Electrons as charge carriers in MgS (space group #160) was studied in r2SCAN with spin–orbit coupling, where its Seebeck coefficient α for a doping density of 1e+18/cm³ at 600 K equals -413 uV/K, its Seebeck coefficient α for a doping density of 1e+19/cm³ at 600 K equals -221 uV/K and its Seebeck coefficient α for a doping density of 1e+20/cm³ at 600 K equals -83 uV/K. Within r2SCAN with spin–orbit coupling, free holes in Y$_4$Zr$_3$O$_{12}$ (space group #2) is found to have a Seebeck coefficient α for a doping density of 1e+18/cm³ at 600 K of 801 uV/K, a Seebeck coefficient α for a doping density of 1e+19/cm³ at 600 K of 602 uV/K, a Seebeck coefficient α for a doping density of 1e+20/cm³ at 600 K of 404 uV/K and a Seebeck coefficient α for a doping density of 1e+21/cm³ at 600 K of 210 uV/K. Within HSE06 with spin–orbit coupling, free holes in AgZnPS$_4$ (space group #33) is found to have a Seebeck coefficient α for a doping density of 1e+18/cm³ at 600 K of 655 uV/K, a Seebeck coefficient α for a doping density of 1e+19/cm³ at 600 K of 458 uV/K, a Seebeck coefficient α for a doping density of 1e+20/cm³ at 600 K of 270 uV/K and a Seebeck coefficient α for a doping density of 1e+21/cm³ at 600 K of 118 uV/K. Within HSE06 with spin–orbit coupling, electrons in Ca2MgTeO6 (space group P21/c) is found to have a Seebeck coefficient α for a doping density of 1e+18/cm³ at 600 K of -504 uV/K, a Seebeck coefficient α for a doping density of 1e+19/cm³ at 600 K of -308 uV/K and a Seebeck coefficient α for a doping density of 1e+20/cm³ at 600 K of -132 uV/K.